## initially clean Rh(100) after adsorption of 7.0 I atoms per nm², removal of one surface atom as RhI3(g), lateral cell area of 1.15 nm²
rev-vdW-DF2//r²SCAN+rVV10 results
remark: not checked against measurements; an upper bound; its electronic state is in doubt; r2SCAN+rVV10's magnetism here may be an artefact
minimum removal energy over the sites sampled, any ligands coming from the surface: 6.34 eV

## extra La atom in low-density amorphous SiO₂, Fermi level at the middle of the band gap
r²SCAN+rVV10 on r²SCAN geometries results
remark: not checked against measurements; the glass is a bond-switching model; a higher charge may be more stable
preferred charge state: 1 e

## Mg substituting for Ni at the (011) twin boundary in MnP-type NiSi, 1.51 solute atoms per nm²
r2SCAN results
nearest-neighbor Mg-Si distance (shortest): 2.51 Å
nearest-neighbor Mg-Ni distance (shortest): 2.54 Å
Q_Bader of solute Mg: 1.60 e
solute-induced expansion normal to the boundary (relative to the clean boundary): 0.12 Å

## (101)-oriented alpha-cristobalite SiO₂ with 4.9 Q3 Si-OH surface sites per nm², band of the O-H stretch of OH bonded to Si (one mode per cell) at the reacting site before the step O-SiMe3* + ZrCl4 → O-ZrCl3* + SiMe3Cl (earlier: SiMe3(NMe2) binds at O-H and loses NMe2 as HNMe2), lateral cell size 1.6 nm²
PBEsol results
mean length of the bonds involved in the stretch: 0.975 Å

## polar orthorhombic (Pca21) Hf0.5Zr0.5O2 with Be on 3.12% of the cation sites and compensating vacancies on 1.56% of the O sites, (001) film at 0% biaxial strain, one quasi-random Zr16Hf15BeO63 cell, uniform polarization reversal through the tetragonal structure
r²SCAN+rVV10 results
remark: the tetragonal structure is distorted
transition-state cell volume normalised by the number of cation sites: 33.53 Å3
computed energy gap (at the transition state): 4.37 eV

## wurtzite GaN in P63mc, Sn on Ga's site next to a vacancy of N, charge +1, spin 1/2, about C1 symmetry, nucleus: Ga with 3 N at 1.90 to 1.93 Å, 3.24 Å from the atom with the most spin
HSE06 results
e²qQ/h for ⁶⁹Ga: 58.8 MHz
quadrupolar asymmetry parameter ηQ: 0.23
net spin within the atom's Voronoi cell: 0.139 electrons
Ns↑ − Ns↓ in the atom's PAW sphere: 0.021 electrons
site-projected net spin of p character (PAW sphere): 0.043 electrons
atomic d spin population ρd (PAW sphere): 0.006 electrons

## cubic diamond (carbon), B_C-Be_C associate, charge 0, spin 1/2, about Cs symmetry, nucleus: B with 3 C at 1.53 to 1.54 Å and 1 Be at 2.03 Å, part of the defect, 2.82 Å from the atom with the most spin
HSE06 results
remark: probably depends on the cell's size; in a test radical the isotropic part was over 25% off the all-electron value
boron-11 hyperfine tensor eigenvalue closest to zero: -0.22 MHz
middle ¹¹B hyperfine tensor eigenvalue (ordered by magnitude): -4.12 MHz
¹¹B principal hyperfine component Azz (largest in magnitude): -4.83 MHz
core-polarization contribution to the ¹¹B isotropic hyperfine coupling constant: -0.63 MHz

## amorphous indium gallium zinc oxide with an atomic ratio of In:Ga:Zn = 3:2:1, O atom (bonded to 2 In and 1 Ga at 1.88 to 2.20 Å), pristine structure from quench run 5
HSE06 on r²SCAN geometries results
remark: such values missed their lab check; a learned potential made the glass
¹⁷O quadrupole coupling constant (C_Q): 4.83 MHz

## reaction Ni(iPr-amd)2(g) + AlI3(g) → NiAl(s) + HiPr-amd(g) + CH3CHCH2(g) + 2/3 CH3CCH(g) + CH3CN(g) + HCN(g) + 5/3 H2(g) + 3/2 I2(g), HiPr-amd: N,N'-diisopropylacetamidine, iPr-amd: N,N'-diisopropylacetamidinate
optB88-vdW//rev-vdW-DF2 results
remark: this method missed its lab check, putting depositions too far uphill
ΔE_rxn (electronic): 5.91 eV
reaction free energy ΔG(T = 200 °C, pi = 1 bar for each gas): 0.84 eV
reaction free energy ΔG(T = 300 °C, pi = 1 bar for each gas): -0.07 eV
reaction free energy ΔG(T = 400 °C, pi = 1 bar for each gas): -0.97 eV

## Al(CH₃)₂–H bond-breaking step AlH(CH₃)₂* → Al(CH₃)₂* + H* on Al-terminated Al₃Ti(110) with 3.6 CH₃CH(CH₃)O nm⁻² preadsorbed, simulation cell of 1.4 nm² in the surface plane
RPBE//rev-vdW-DF2 results
remark: the layer rearranges into a higher form than its reference, and a lower one may exist; the barrier may be too low, as DFT didn't follow the whole path
transition-state energy relative to the gas-phase reactant: 1.50 eV

## zirconium disilicide in Cmcm, No. 63, C49 structure, axes c < a < b, in tension along [001], other stresses relaxed
r2SCAN results
interatomic distance for the most elongated Si–Si neighbor pair under 0% tensile strain: 2.390 Å
interatomic distance for the most elongated Si–Si neighbor pair under 1% tensile strain: 2.400 Å
interatomic distance for the most elongated Si–Si neighbor pair under 2.5% tensile strain: 2.415 Å
interatomic distance for the most elongated Si–Si neighbor pair under 5% tensile strain: 2.442 Å
interatomic distance for the most elongated Si–Si neighbor pair under 7.5% tensile strain: 2.466 Å

## amorphous Ga-Zn oxide (Ga:Zn = 5:1), O atom (bonded to 3 Ga; 2.67 Å from the defect) at an O vacancy holding one H (charge -1; as H on metal; the missing O was bonded to 3 Ga; nearest metals Ga at 1.5 Å, Ga at 1.5 Å, Ga at 1.8 Å, Ga at 3.3 Å and Ga at 3.5 Å)
LAK on r²SCAN geometries results
remark: such values missed their lab check; a learned potential made the glass; metals trap two of the electrons
¹⁷O quadrupole coupling constant (C_Q): 6.03 MHz

## Nd-doped antipolar orthorhombic Pbca HfO₂ with 6.25% Nd on the cation sites and 1.56% charge-compensating O vacancies on the O sites, lattice-matched to the polar phase's (111) plane under -2% biaxial strain, own minimum-energy orientation, cation disorder from a single Hf₃₀Nd₂O₆₃ SQS
LDA results
remark: not checked against measurements; 4f levels left out
computed energy gap (counting any defect levels): 3.34 eV

## initially bare 4H-SiC(112̄0) after adsorption of 7.5 S per nm², reaction H2S(g) → S(surface) + H2(g), lateral cell area of 1.07 nm²
RPBE//r²SCAN+rVV10 results
remark: r2SCAN+rVV10 missed its lab check on metals
mean energy change of the reaction on going from zero to this coverage: -0.98 eV

## Si(100)-(2×1), with one F on each dimer atom, C atom (in C2H6N; bonded to 3 H and N; one of 2 alike) of reacted Sn(NMe2)4 (split into C6H18FN3Sn (with F from the slab, with no bond to the surface) and C2H6N (on Si)), coverage 0.85 per nm²
r²SCAN+rVV10 results
remark: other products may be lower
C-H bond length (min): 1.09 Å
longest C–H bond: 1.10 Å
C-N bond distance: 1.46 Å
Δz above the uppermost heavy atom of the adsorbate-free surface: 1.2 Å

## Ti(OiPr)4 adsorbed on amorphous Al2O3 with 7.2 F per nm², coverage 0.45 per nm², intact
r²SCAN+rVV10 results
remark: one small patch, and a learned potential made the glass; the surface is metastable, as it has a lower form; a bond of the surface opens
net Bader charge of the adsorbate: -0.05 e
ΔE_vac on adsorption: -2.27 eV

## aqueous cleavage of the Ge-Ge bond of GeH-Ge at a corner of a ten-atom cage cut from germanium and capped with H, as on a (111) face (a cluster model of germanium) by HF, 3 additional explicit waters, etchant concentration 1 mol/L, direct mechanism with no adduct formation, alternative to the lowest-energy path located
ωB97M-V/SMD//B3LYP-D4 results
remark: this method missed its lab check; rough, as a constrained structure stands in for a saddle; ωB97M-V's barriers for Ge and SiGe are far above those from measured etch rates
Gibbs energy of activation at 25 °C taken as the largest increase from the reactants or any preceding minimum: 180.1 kJ/mol

## interfacial P at coincident Cu(111)/Ti(0001), areal solute density 1/0.66 nm⁻², commensurate 4:3 surface cells, θ = 30°, ε(Ti) = -0.6%, -0.6%
PBEsol results
remark: not checked against measurements; an idealized interface, with no sites tried inside the Ti
energy change on moving the solute from a substitutional site in bulk Cu to the most stable segregation site: -0.68 eV

## the reaction CH* → C* + H* on Si/Ti-terminated Ti5Si3(0001)
r²SCAN+rVV10//rev-vdW-DF2 results
remark: not checked against measurements; run without spin, with rev-vdW-DF2's change with spin added; the program warned about an electronic state; an adsorbed atom has sunk below the surface
reaction energy at infinite separation of the adsorbed species: -3.15 eV

## amorphous indium zinc oxide with an atomic In:Zn ratio of 2:1, O atom (bonded to 2 In and 2 Zn; 3.73 Å from the defect) at interstitial H (charge +1; as a hydroxyl; nearest metals Zn at 2.4 Å, In at 2.6 Å, In at 2.8 Å, In at 2.8 Å and In at 3.4 Å)
r2SCAN results
remark: such values missed their lab check; a learned potential made the glass; includes a lasting rearrangement of the glass
¹⁷O quadrupole coupling constant (C_Q): 2.53 MHz
ηQ: 0.04

## m-zirconium oxide, point defect Sr_Zr, spin state with total moment 2 μB for defect charge +2 and 1 μB for defect charge +1, metastable form of the defect at charge +1
DD-r²SCAN results
remark: the same atoms are lower as another defect; such values missed their lab check
vertical PL energy, conduction band electron captured by the defect at q = +2: 3.79 eV

## TiPt₃ in Pm3̄m, No. 221, cleavage on the (111) plane, L1₂ structure, cleaved between planes 2.26 Å apart, both faces terminated by mixed Pt–Ti layers
r2SCAN results
decohesion energy without relaxation at a separation of 1.05 Å beyond the equilibrium interplanar spacing: 2.597 J/m2
decohesion energy without relaxation at a separation of 1.4 Å beyond the equilibrium interplanar spacing: 3.196 J/m2
decohesion energy without relaxation at a separation of 1.9 Å beyond the equilibrium interplanar spacing: 3.629 J/m2
decohesion energy without relaxation at a separation of 2.6 Å beyond the equilibrium interplanar spacing: 3.865 J/m2
decohesion energy without relaxation at a separation of 3.6 Å beyond the equilibrium interplanar spacing: 3.968 J/m2
rigid separation energy in the large-separation limit: 3.998 J/m2

## zinc-blende aluminum monophosphide in F4̄3m, No. 216, point defect Li_Al, optimal growth conditions for doping, Li at -1.19 eV and Al at -1.38 eV on a chemical-potential scale where the pure elements are 0
r²SCAN with HSE06 band edges results
remark: not checked against measurements
charge-state -2 formation energy (EF at the VB maximum): 4.61 eV

## the reaction Ru(C6H6)* → Ru(cyclo[CCHCHCHCHCH])* + H* on Al/Ru-terminated RuAl(110)
harmonic transition-state theory on r²SCAN+rVV10//rev-vdW-DF2 results
remark: the same calculation in rev-vdW-DF2 missed its lab check on barriers; the slab's lower magnetic state isn't used
log10 of the forward rate constant in s⁻¹ at 200 °C: 5.6
log10 of the forward rate constant in s⁻¹ at 300 °C: 6.8
log10 of the forward rate constant in s⁻¹ at 400 °C: 7.7

## formation of HCl* and Al* from AlCl* and H* on the Al-terminated Ni₂Al₃ (101̄1) facet
RPBE//rev-vdW-DF2 results
remark: this method puts whole depositions too far uphill
reaction energy at infinite separation of the adsorbed species: 2.02 eV

## amorphous In-Ga-Zn oxide (In:Ga:Zn = 1:2:1), O atom (neighbours Ga at 1.85 Å (which has 4 O), Zn at 1.92 Å (4 O), In at 2.06 Å (4 O); 3.03 Å from the defect) at an O vacancy (charge 0; the missing O was bonded to 1 In, 1 Ga and 1 Zn; nearest metals Ga at 1.7 Å, Zn at 1.7 Å, In at 2.9 Å, Ga at 3.1 Å and Ga at 3.2 Å), 1 eV broadening, energy scale calibrated to ZnO's measured peak
r²SCAN with a full core hole results
remark: such values missed their lab check; a learned potential made the glass; includes a lasting rearrangement of the glass
E_onset (O K-edge, σ = 0.25 Mb): 531.74 eV
E_centroid (O K-edge XAS, 528–548 eV): 538.50 eV
position of the 1st of 4 absorption peaks at the O K edge: 534.7 eV
photon energy of O K-edge absorption peak 2 of 4: 537.0 eV
O K-edge XAS peak energy E_peak (3rd of 4): 539.2 eV
energy of the 4th of 4 peaks in the oxygen K-edge X-ray absorption spectrum: 545.0 eV

## CH₃CH(CH₃)CH₃* → CH₃CH(CH₂)CH₃* + H* on Al/Cu-terminated η2-CuAl(001) (axes b < c < a)
RPBE//rev-vdW-DF2 results
remark: the reactant is unbound in this method, so this means little
ETS − EIS, with the adsorbed reactant as initial state: 1.64 eV

## gaseous SiHFBr, name: bromofluorosilyl radical
G0W0@ωB97X-D3(BJ)//ωB97X-D3(BJ) results
remark: not checked against measurements
ionization energy of occupied level 1, counted from the highest, degenerate levels grouped: 9.3 eV
ionization energy of occupied level 2, counted from the highest, degenerate levels grouped: 11.5 eV
ionization energy of occupied level 3, counted from the highest, degenerate levels grouped: 11.9 eV
ionization energy of occupied level 4, counted from the highest, degenerate levels grouped: 12.9 eV
ionization energy of occupied level 5, counted from the highest, degenerate levels grouped: 13.3 eV
ionization energy of occupied level 6, counted from the highest, degenerate levels grouped: 15.5 eV

## hexagonal La2O3 in P-3m1, Sr on La's site next to a vacancy of O, charge 0, spin 1/2, on the O site with 6 La at a mean 2.73 Å, about Cs symmetry, nucleus: La with 7 O at 2.35 to 2.73 Å, 5.52 Å from the atom with the most spin
HSE06 results
net spin within the atom's Voronoi cell: 0.001 electrons

## gaseous GaMe2I, name: iododimethylgallium
G0W0@ωB97X-D3(BJ)//ωB97X-D3(BJ) results
remark: not checked against measurements
ionization energy of occupied level 2, counted from the highest, degenerate levels grouped: 9.6 eV
ionization energy of occupied level 3, counted from the highest, degenerate levels grouped: 10.3 eV
ionization energy of occupied level 4, counted from the highest, degenerate levels grouped: 10.8 eV
ionization energy of occupied level 5, counted from the highest, degenerate levels grouped: 14.3 eV
ionization energy of occupied level 6, counted from the highest, degenerate levels grouped: 14.4 eV
ionization energy of occupied level 7, counted from the highest, degenerate levels grouped: 20.5 eV

## beryllium-doped HfO₂, monoclinic P21/c polymorph, 3.12% cation-site substitution, 1.56% of O sites vacant as compensation, lattice-matched to the polar phase's (111) plane under +2% biaxial strain, own minimum-energy orientation, cation disorder from a single Hf₃₁BeO₆₃ SQS
r2SCAN results
remark: not checked against measurements
total energy difference with respect to the Pca2_1 ferroelectric film: -19.5 meV per formula unit

## a-HfO₂ (6.7 OH/nm²), F atom (bonded to 2 Hf of the surface) of reacted ClF3 (split into ClF (with no bond to the surface) and 2 × F (on Hf)), surface coverage 0.84 nm⁻²
PBEsol ΔSCF on r²SCAN+rVV10 geometries results
remark: not checked against measurements; one small patch, and a learned potential made the glass; other products may be lower
F 1s core-electron binding-energy shift relative to molecular ClF₃ in the gas phase, F bound to Cl, mean over 3 atoms: -4.30 eV